DFT results

KCd2InTe4 [I-42m] was studied in MS1, where its mean electron mass equals 0.12 m_e.
Within r²SCAN, Mg3Pt2Au [P4/mmm] (-0.75% equibiaxial strain in (110)) is found to have a strain normal to the (110) plane of 0.702 %.
HfPbO4 [I-4m2] was studied in M11, where its calculated band gap equals 7.51 eV.
Ta2PtPd [Cmmm] (+1.5% equibiaxial strain in (001)) was studied in HSE06, where its volume equals 16.4 Å³/atom.
Within LDA, Na4H2O2BrCl [Pm] is found to have a mean electron mass of 0.36 m_e.
When unstrained AgGaS2 (I-42d) is measured, the band gap is 2.73 eV. chalcopyrite AgGaS2 (-1.5% equibiaxial strain in (110)) was studied in PBEsol, where its calculated smallest direct gap equals 0.987 eV.
In4Al2NP5 [Pm] was studied in r²SCAN, where its volume equals 22.1 Å³/atom.
Within PBEsol+D3, Ba2AgAs [Fm-3m] is found to have a volume of 30.1 Å³/atom.
Within r²SCAN, YScAl2N4 [C2/m] (+4.5% equibiaxial strain in (001)) is found to have a lattice constant a of 10.65 Å, a lattice constant b of 3.232 Å, a lattice constant c of 5.323 Å, a density of 4.530 g/cm³, a mean distance to the nearest neighbour of 2.071 Å and a shortest distance from Al to its first shell of neighbours of 1.973 Å.
Within HSE06, Sc5GaN6 [Pmmm] is found to have a density of 4.758 g/cm³, a mean distance to the nearest neighbour of 2.207 Å, a lattice constant a of 3.145 Å, a lattice constant b of 4.474 Å, a lattice constant c of 9.388 Å and a mean distance from the Ga site to its 6 nearest neighbours of 2.195 Å.
Within SevenNet-l3i5 (machine-learned potential), Ru2RhNi [P2/m] is found to have a bulk modulus of 252 GPa.
Within rVV10, NiGa2S4 [C2/m] (-1.5% uniaxial strain along [010]) is found to have a net moment of 0.00 μB/atom.
ZrNi2P2 [I4/mmm] was studied in MACE-MPA-0 (machine-learned potential), where its lowest optical phonon at the zone centre (negative if imaginary) equals 121.3 cm⁻¹.
ScInAlN3 [P3m1] ([1-100] axis strained uniaxially by -1.5%) was studied in PET-MAD-S 1.6 (machine-learned potential), where its volume equals 10.6 Å³/atom.
Within HSE06, Ag2AuTlTiSe4 [P-42m] (using the Ag2AuTlTiS4 cell parameters) is found to have a mean distance to the nearest neighbour of 2.525 Å and a mean distance from the Se site to its 4 nearest neighbours of 2.546 Å.
ordered Hf0.5Zr0.5RuSb [P-4m2] ([110] axis strained uniaxially by -1.2%) was studied in r²SCAN, where its lowest optical phonon at the zone centre (negative if imaginary) equals 88.93 cm⁻¹.